We ran r2SCAN on the Ti-Ta-W compound TiTa14W (Cmmm, No. 65) and found that its E_form is 0.00 eV atom⁻¹. When the 119Sn Mössbauer parameters of tin niobium selenide (SnNb3Se6) (P6322, No. 182) is calculated with r2SCAN, the isomer shift at Sn nuclei (CaSnO3 or SnO2 standard) is 3.74 mm/s, the nuclear quadrupole splitting of Sn is -0.01 mm/s, the EFG tensor eigenvalue V_zz for Sn is 0.073 ×10²¹ V/m² and the asymmetry parameter of the electric field gradient at Sn is 0.00. We ran HSE06 on Y3CmV4O16 (C222, No. 21) and found that its calculated fundamental gap including spin–orbit effects is 3.48 eV. When rhodium palladium germanide (RhPd3Ge4) (Pm, No. 6) is calculated with r2SCAN, the imaginary part of the interband dielectric function at 0.5 eV is 48, the imaginary part of the interband dielectric function at 0.75 eV is 21, the imaginary part of the interband dielectric function at 1 eV is 21, the imaginary part of the interband dielectric function at 1.25 eV is 24, the imaginary part of the interband dielectric function at 1.5 eV is 22 and the imaginary part of the interband dielectric function at 2 eV is 21. We ran r2SCAN on CoNiGa2 (P4/mmm) and found that its unscreened Drude ħω_p is 6.40 eV, its minimum Drude plasma frequency over polarization directions is 6.30 eV, its first (lowest) plasmon energy is 18.09 eV, its solar absorptance α_s (opaque) is 44 %, its VLT (10 nm film) is 33 % and its bandwidth of hyperbolic dispersion is 0.00 eV. We ran r2SCAN on strontium rhodium antimonide (SrRh3Sb2) (C2/m, No. 12) and found that its DOS at E_F with SOC is 0.50 per eV per atom. We ran r2SCAN on sodium thallium technetium oxide (NaTl3Tc2O8) (C2/m, No. 12) and found that its DOS at E_F with SOC is 0.14 per eV per atom. We ran r2SCAN on magnesium nickel germanide (MgNiGe) (Pnma, No. 62) and found that its Ni–Ge nearest-neighbor distance is 2.37 angstrom and its Mg–Ni nearest-neighbor distance is 2.72 angstrom. We ran r2SCAN on the Ti-Co-Cu compound Ti5Co4Cu (P4/mmm, No. 123) and found that its E_form is -0.33 eV atom⁻¹. We ran r2SCAN on ScTi2NiIr2Al3 (Amm2, No. 38) and found that its product of resistivity and electron mean free path along the least favourable axis is 37.4 ×10⁻¹⁶ Ω m². We ran r2SCAN on LuBiO4 (I41/a) and found that its electron effective mass in the ab plane is 0.32 mₑ and its c-axis electron effective mass is 0.35 mₑ. We ran r2SCAN on lanthanum palladium germanide (La2PdGe3) (Pmm2, No. 25) and found that its volume-specific absorption cross-section σ_abs/V of a small sphere in H₂O (400–700 nm) is 14 μm²/μm³ and its volume-specific absorption cross-section σ_abs/V of a small sphere in H₂O (700–1350 nm) is 5.4 μm²/μm³. When CsCO3 (P21/c, No. 14) is calculated with r2SCAN, the energy above hull (E_hull) is 52 meV per atom, the cohesive energy E_c is 4.89 eV atom⁻¹ and the crystal density is 3.59 g/cm3. We ran r2SCAN+U on cerium promethium chloride (CePmCl5) (P21/m, No. 11) and found that its spin splitting between the valence band edges is 3.71 eV and its fully spin-polarised energy range at the bottom of the conduction band is 0.17 eV. We ran r2SCAN on Zr2Ir5Sn (Pbam) and found that its ε_1 at 633 nm is 19 and its imaginary part of the dielectric function at 633 nm is 27. When rubidium cadmium gold sulfide (RbCdAuS2) (Pcca, No. 54) is calculated with r2SCAN+rVV10, the number of 3p electrons per sulfur atom in filled states is 5.1 and the band center ε_3p − E_VBM of occupied S states is -2.39 eV.